cubic Rb3CsI4 (Pm-3m, No. 221) by r²SCAN shifted to the HSE06 gap with spin–orbit coupling -> refractive index extrapolated to infinite wavelength 1.70, electronic part of the relative permittivity (ε_el) 2.88, n at 589 nm 1.73, Abbe's number 26, direct optical absorption onset E_onset at 1 μm⁻¹ 4.60 eV, theoretical excess of the optical onset over the energy gap 0.04 eV
triclinic VCrO3 (P-1, No. 2) by r²SCAN+U shifted to the HSE06 gap -> refractive index extrapolated to infinite wavelength 2.33, electronic part of the relative permittivity (ε_el) 5.41, n at 589 nm 2.46, long-wavelength birefringence 0.056, Δn at 589 nm 0.100, direct optical absorption onset E_onset at 1 μm⁻¹ 2.63 eV
cubic U3SrCs4O12 (Im-3m, No. 229) by r²SCAN shifted to the HSE06 gap -> refractive index extrapolated to infinite wavelength 2.02, electronic part of the relative permittivity (ε_el) 4.10, n at 589 nm 2.09, Abbe's number 21, direct optical absorption onset E_onset at 1 μm⁻¹ 3.77 eV, theoretical excess of the optical onset over the energy gap 0.11 eV
tetragonal ScK2Si4O10F (I4/m, No. 87) by r²SCAN shifted to the HSE06 gap -> refractive index extrapolated to infinite wavelength 1.55, electronic part of the relative permittivity (ε_el) 2.40, n at 589 nm 1.56, long-wavelength birefringence 0.021, Δn at 589 nm 0.023, Abbe's number 70
LiBiPd2O4 (P4/nmm) by r²SCAN shifted to the HSE06 gap -> refractive index extrapolated to infinite wavelength 2.70, electronic part of the relative permittivity (ε_el) 7.29, n at 589 nm 3.01, long-wavelength birefringence 0.183, Δn at 589 nm 0.287, direct optical absorption onset E_onset at 1 μm⁻¹ 2.25 eV
triclinic TiMn7Ca6Sr2O24 (P1, No. 1) by r²SCAN+U shifted to the HSE06 gap -> refractive index extrapolated to infinite wavelength 2.58, electronic part of the relative permittivity (ε_el) 6.66, n at 589 nm 3.06, long-wavelength birefringence 0.046, Δn at 589 nm 0.239, direct optical absorption onset E_onset at 1 μm⁻¹ 2.10 eV
tetragonal InMgAgF6 (P42nm, No. 102) by r²SCAN shifted to the HSE06 gap -> refractive index extrapolated to infinite wavelength 1.50, electronic part of the relative permittivity (ε_el) 2.25, n at 589 nm 1.51, long-wavelength birefringence 0.022, Δn at 589 nm 0.023, Abbe's number 58
triclinic Cr2MgF12 (P-1, No. 2) by r²SCAN+U+rVV10 shifted to the HSE06 gap -> refractive index extrapolated to infinite wavelength 1.77, electronic part of the relative permittivity (ε_el) 3.14, n at 589 nm 1.84, long-wavelength birefringence 0.052, Δn at 589 nm 0.051, Abbe's number 11
cubic Sr4Na3CsCl12 (Im-3, No. 204) by r²SCAN+rVV10 shifted to the HSE06 gap -> refractive index extrapolated to infinite wavelength 1.61, electronic part of the relative permittivity (ε_el) 2.58, n at 589 nm 1.63, Abbe's number 47, direct optical absorption onset E_onset at 1 μm⁻¹ 6.61 eV, theoretical excess of the optical onset over the energy gap 0.06 eV
rhombohedral Na5HF4 (R-3m, No. 166) by r²SCAN shifted to the HSE06 gap -> refractive index extrapolated to infinite wavelength 1.40, electronic part of the relative permittivity (ε_el) 1.96, n at 589 nm 1.41, long-wavelength birefringence 0.013, Δn at 589 nm 0.016, Abbe's number 45
orthorhombic Na3AsOS3 (Cmc21, No. 36) by r²SCAN shifted to the HSE06 gap -> refractive index extrapolated to infinite wavelength 1.93, electronic part of the relative permittivity (ε_el) 3.74, n at 589 nm 2.00, long-wavelength birefringence 0.176, Δn at 589 nm 0.211, Abbe's number 19
rhombohedral MgSrAsBr (R-3m, No. 166) by r²SCAN+rVV10 shifted to the HSE06 gap -> refractive index extrapolated to infinite wavelength 2.31, electronic part of the relative permittivity (ε_el) 5.32, n at 589 nm 2.48, long-wavelength birefringence 0.044, Δn at 589 nm 0.083, direct optical absorption onset E_onset at 1 μm⁻¹ 3.06 eV
rhombohedral CdCN2 (R-3m, No. 166) by r²SCAN shifted to the HSE06 gap -> refractive index extrapolated to infinite wavelength 2.02, electronic part of the relative permittivity (ε_el) 4.09, n at 589 nm 2.07, long-wavelength birefringence 0.668, Δn at 589 nm 0.733, Abbe's number 28
triclinic SrPS4 (P-1, No. 2) by r²SCAN+rVV10 shifted to the HSE06 gap -> refractive index extrapolated to infinite wavelength 2.21, electronic part of the relative permittivity (ε_el) 4.86, n at 589 nm 2.30, long-wavelength birefringence 0.160, Δn at 589 nm 0.193, Abbe's number 17
rhombohedral Cr2AlGaO6 (R3, No. 146) by r²SCAN+U shifted to the HSE06 gap -> refractive index extrapolated to infinite wavelength 2.03, electronic part of the relative permittivity (ε_el) 4.10, n at 589 nm 2.07, long-wavelength birefringence 0.001, Δn at 589 nm 0.003, Abbe's number 35
orthorhombic TiMnMg14O16 (Pmmm, No. 47) by r²SCAN+U shifted to the HSE06 gap -> refractive index extrapolated to infinite wavelength 1.79, electronic part of the relative permittivity (ε_el) 3.20, n at 589 nm 1.83, long-wavelength birefringence 0.036, Δn at 589 nm 0.077, direct optical absorption onset E_onset at 1 μm⁻¹ 2.79 eV